Calculated properties

Q: What does PBEsol give for AlCuTi (No. 187)?
A: The energy of formation is -0.3 eV/atom.

Task: estimate the r²SCAN result for SnPbGe10S2Se10 (Cm).
Answer: energy of formation -0.2 eV/atom

Task: estimate the HSE06 result for AuAg6Zn2 (C2/m) (remark: doubtful: it includes the strain energy of another functional's geometry).
Answer: energy of formation -0.1 eV/atom

Q: What does PBEsol give for CoCr6Mn2 (No. 71)?
A: The energy of formation is 0.1 eV/atom.

Q: What does PBEsol give for Ag3Cd2Mg4Y3 (No. 44)?
A: The energy of formation is -0.2 eV/atom.

Task: estimate the r2SCAN+rVV10 result for ZrCoNiZn (F-43m).
Answer: energy of formation -0.3 eV/atom

Task: estimate the rev-vdW-DF2 result for Sb4As2S3Se6 (P-1).
Answer: energy of formation -0.3 eV/atom

Task: estimate the r²SCAN result for Fe2Ni5 (R-3m).
Answer: energy of formation 0.0 eV/atom